Simulation summary

DFT (PBE) run on LaTiAl2O6 in R32 finished: volume = 10.5 Å³/atom
r2SCAN meta-GGA run on Fe₂CrHf in P4/mmm finished: volume = 13.0 Å³/atom